First-principles data

According to PET-OMat-S (machine-learned potential), Na₃Ag₃As₂ in R-3m has a shear modulus (VRH average) of 9.64 GPa, a Young's modulus E in the Hill approximation of 26.09 GPa, a C11 of 51.15 GPa, a C12 of 17.49 GPa, a C13 of 19.61 GPa and a C33 of 50.36 GPa.